r2SCAN+rVV10 predicts that Cs$_{3}$ScTe$_{3}$ (space group No. 2) has a calculated band gap of 2.04 eV.
HSE06 predicts that wulfenite (PbMoO$_{4}$) (space group No. 88) has a calculated band gap of 3.75 eV.
HSE06 predicts that Y$_{3}$ScO$_{6}$ (space group No. 73) has a calculated band gap of 5.81 eV.
HSE06 predicts that Ga3IO8 (space group P-421m) has a calculated band gap of 1.53 eV.
r2SCAN+U gives Ca3V17O20 (space group R-3m) a calculated band gap of 1.82 eV.
G0W0 with spin-orbit coupling gives Ga$_{6}$SbIO$_{14}$F$_{2}$ (space group No. 1) a calculated band gap of 3.20 eV.
HSE06 gives CsIn2GaTh3Te3 (space group Cm) a calculated band gap of 0.00 eV.
HSE06 predicts that GdBi$_{3}$O$_{6}$ (space group No. 81) has a calculated band gap of 3.45 eV.
r2SCAN predicts that Tm$_{8}$C$_{3}$S$_{6}$ (space group No. 162) (remark: 4f levels left out) has a calculated band gap of 0.45 eV.
HSE06+D3 predicts that NbMo$_{2}$O$_{8}$F (space group No. 11) has a calculated band gap of 3.72 eV.
DD-r2SCANH with spin-orbit coupling predicts that AgMg$_{2}$GaSe$_{4}$ (space group No. 121) has a calculated band gap of 3.05 eV.
HSE06 gives As$_{2}$O$_{5}$ (space group No. 15) a calculated band gap of 4.31 eV.
DD-r2SCANH with spin-orbit coupling gives Mg2TaN3 (space group C2/c) a calculated band gap of 1.75 eV.
HSE06 gives Li$_{15}$Mg$_{3}$N$_{7}$ (space group No. 156) a calculated band gap of 0.16 eV.
HSE06 gives TaNiIn (space group No. 216) a calculated band gap of 0.36 eV.
G0W0 with spin-orbit coupling gives TiSn$_{3}$O$_{5}$ (space group No. 26) a calculated band gap of 2.73 eV.
HSE06 predicts that Al$_{3}$Cr$_{4}$TiO$_{12}$ (space group No. 148) has a calculated band gap of 2.14 eV.
HSE06 gives Ga2Al5IrO12 (space group P-1) a calculated band gap of 3.58 eV.
Measurements on Bi2Mo3O12 (P21/c) find a band gap of 2.88 eV. r2SCAN predicts that Bi2Mo3O12 (space group Pba2) has a calculated band gap of 3.75 eV.
r2SCAN predicts that YSc$_{15}$SnSi$_{15}$O$_{56}$ (space group No. 167) has a calculated band gap of 4.33 eV.
HSE06 gives Na$_{3}$LiCd$_{4}$Al$_{4}$P$_{8}$ (space group No. 1) a calculated band gap of 2.24 eV.
r2SCAN+U gives Rb$_{2}$NiTeO$_{6}$ (space group No. 164) a calculated band gap of 1.66 eV.
HSE06 gives Sn3GeS8 (space group P-4) a calculated band gap of 2.96 eV.
r2SCAN predicts that Ca$_{3}$Sn$_{2}$O$_{7}$ (space group No. 36) has a calculated band gap of 3.50 eV.
HSE06 predicts that NaW$_{2}$O$_{5}$(AsO$_{4}$) (space group No. 19) has a calculated band gap of 3.25 eV.
As measured, FeSe2 (orthorhombic, Pnnm) has a band gap of 1.0 eV. HSE06 predicts that FeSe$_{2}$ (space group No. 61) has a calculated band gap of 2.09 eV.
DD-r2SCANH with spin-orbit coupling gives HgZnGa$_{3}$As$_{3}$Se$_{2}$ (space group No. 1) a calculated band gap of 1.26 eV.
HSE06 gives Ni$_{8}$SiSe$_{15}$ (space group No. 8) a calculated band gap of 0.75 eV.
DD-r2SCANH predicts that alpha-P$_{4}$S$_{7}$ has a calculated band gap of 4.00 eV.
r2SCAN predicts that Sc$_{3}$Ti$_{2}$Ge$_{3}$ (space group No. 63) has a calculated band gap of 0.00 eV.
HSE06 predicts that Al₂BiO₃F₃ (space group Pnma) has a calculated band gap of 4.01 eV.
r2SCAN gives Ag4Mg3TeO8 (space group R-3m) a calculated band gap of 0.90 eV.